Computed values

Within r2SCAN on r2SCAN+rVV10 geometries, an O atom (bonded to C, and to Hf of the surface) of intact adsorbed acetone on fluorinated m-HfO2(-111) at a coverage of 18.3 F atoms nm⁻² (coverage 0.76 × 10¹⁴ cm⁻²) (remark: the surface is metastable, as it has a lower form; a bond of the surface opens) is found to have a Bader atomic charge q(O) in the electronic ground state of -1.23 e, a final-state Bader charge of O, including the core-hole charge of -0.73 e and a ΔN_Bader of the adsorbate (core-hole state minus ground state, overestimates charge transfer) of 0.16.
Within r²SCAN, the Ca_{Zr}–F_{O} pair in monoclinic ZrO2 (P2_1/c) (charge -1, on the O site with 3 Zr at 2.05 to 2.16 Å, atom: O with 2 Zr at 1.96 to 2.07 Å and 1 Ca at 2.20 Å, 2.2 Å from the defect) is found to have a ground-state q_Bader(O) of -1.29 e and a change in O Bader charge relative to the perfect crystal of 0.01 e.
The C_{O}–Ti_{Hf} pair in HfZrO4 (Pc) (polar orthorhombic phase, Hf and Zr in alternate (001) planes, charge +2, on the O site with 2 Hf at 2.04 to 2.13 Å and 1 Zr at 2.17 Å, atom: O with 1 C at 1.46 Å, 1 Ti at 2.03 Å, 1 Zr at 2.35 Å and 1 Hf at 2.64 Å, 1.5 Å from the defect) was studied in r²SCAN, where its ground-state q_Bader(O) equals -1.20 e and its change in O Bader charge relative to the perfect crystal equals 0.12 e.
A surface O atom (bonded to 3 La, and to Al of the adsorbate; 0.8 Å below the adsorbate-free surface's top heavy atom) beside the adsorbed product of the step O-AlMe2* + H2O → O-AlMe(OH)* + CH4 (earlier: AlMe3 monomer binds at O-H and loses Me as CH4) on hydroxylated hexagonal La2O3(0001), with 10.0 OH per nm² (coverage 0.83 per nm²) was studied in r2SCAN on r2SCAN+rVV10 geometries (remark: one of several forms of this termination; the surface is metastable, as it has a lower form; the product may have lower forms; a little less sure, as it converged slowly), where its final-state Bader charge of O, including the core-hole charge equals -0.89 e.